Computed values

Crystal & Symmetry & System & Functional & Remark & Result \\
\hline
BaCoSi2 & Pmmn & (100) surface, 7.7 Å film & r2SCAN & - & surface energy per unit area 1.08 J/m^2 \\
AuCaSrO2Cl & P2/m, #10 & - & r2SCAN & - & calculated bandgap 3.01 eV \\
KC & I4_1/acd, #142 & boron replacing carbon (B(C)), 1 in every 16 substituted & N12 & - & calculated occupied-unoccupied gap 0.789 eV \\
Nb4SiBi2 & - & slab cut parallel to the (100) plane, roughly 10 angstroms thick, using the ordered phase's crystallographic axes & r2SCAN & - & calculated bandgap 0.00 eV \\
Nb3TiC2Ge2 & P3m1 & (11-20) surface, 4.7 Å film & r2SCAN+SOC & - & electron work function 3.83 eV \\
PdNb & P4/mmm, #123 & - & PBEsol & - & V/N 15.7 Å³ per atom \\
NbFe2 & Fd-3m & Cu substituting for Fe, 1 in 16 & PBEsol & doubtful & total spin moment per cell 13.7 μ_B \\
CsH & P6_3/mmc, #194 & neutral cesium vacancy defect (v(Cs)), supercell of 36 atoms, under cesium-rich conditions & SevenNet-l3i5 (machine-learned potential) & - & formation energy E_f 1.09 eV \\